A neutral Si_{Fe} center in NiFeCaSi2 in I-4m2, no. 119 (45 atoms/cell) was studied in r2SCAN, where its avg. 1NN radial relaxation around the defect (+ outward, − inward) equals 0.124 Å and its largest host-atom relaxation distance equals 0.124 Å.
Within r2SCAN, the (110) TlSr surface in Pm-3m, no. 221 (11.4 Å thin film) is found to have an average distance from each atom to its closest neighbor of 3.454 Å, a separation of the film's two opposite outermost atomic planes of 8.823 Å and a minimum nearest-neighbour distance of 3.412 Å.
The (100) surface of Co4Ni3 in Immm (4.9 Å film) was studied in vdW-DF-cx (remark: doubtful: it includes the strain energy of another functional's geometry), where its surface energy σ equals 3.31 J m-2.
Within PBEsol, the (0001) Pd2Mo surface in R-3m, no. 166 (13.4 Å thin film) is found to have an electron work function of 4.33 eV.
The (0001) surface of hcp Sn in P63/mmc (21.3 Å film) was studied in r2SCAN (remark: doubtful), where its average distance from each atom to its closest neighbor equals 3.283 Å.
the (100) CuPdBaSb2 surface in P4/nmm, no. 129 (4.7 Å thin film) was studied in PBEsol, where its electron work function equals 3.57 eV.
BiSb5Se3Te6 in P3m1 was studied in HSE06+D3(BJ), where its theoretical width of the largest electronic gap close to EF equals 0.453 eV and its theoretical HOMO-LUMO gap equals 0.453 eV.
A Zr_{Sb} center (3-fold site) in stibnite antimony(III) sulfide in Pnma, no. 62 (1 of 16 replaced) was studied in r2SCAN+rVV10+SOC (remark: doubtful: it includes the strain energy of another functional's geometry), where its ΔE_sub equals -3.12 eV.
Ga2ZnSiAs4 in I-42m, no. 121 was studied in SevenNet-0+D3(BJ) (machine-learned potential), where its volume per atom equals 22.3 Å3/atom.
A Ti_{Au} center in L12 Cu3Au (1 of 8 replaced) was studied in PBEsol, where its DOS within ~0.4 eV of EF equals 0.374 states/eV per atom.
A Ga_{Hg} center in ordered Cd0.75Hg0.25Se in Pmn21, no. 31 (1 of 4 replaced) was studied in PBEsol, where its ΔE_sub equals -0.12 eV.
Within r2SCAN+D3(BJ), a Ge_{Se} center (site 1 of 4) in 6R-tantalum diselenide in R3m, no. 160 (1 of 16 replaced) is found to have a lattice constant a of 3.465 Å, a c-axis lattice parameter of 37.57 Å, an average bond length at the dopant site (3 nearest neighbors) of 2.586 Å and a lattice volume change on a per-atom basis of -0.830 %.
Within PBEsol, the (010) Sn2Au3 surface in Fdd2, no. 43 (10.4 Å thin film) is found to have an electron work function of 4.41 eV.
Within HSE06, Ta2RuAl3 in P63/mmc is found to have a DOS within ~0.4 eV of EF of 0.468 states/eV per atom.
A neutral Va_{Zn} center (site 2 of 3) in Zn3MgS3Te in Pm, no. 6 (32-atom supercell, elemental reference states) was studied in r2SCAN, where its formation energy E_f equals 3.38 eV.
Within HSE06, the (001) Ba5Sb4 surface in Cmce, no. 64 (13.5 Å thin film) is found to have an average distance from each atom to its closest neighbor of 3.321 Å, a separation of the film's two opposite outermost atomic planes of 11.61 Å and a minimum nearest-neighbour distance of 2.854 Å.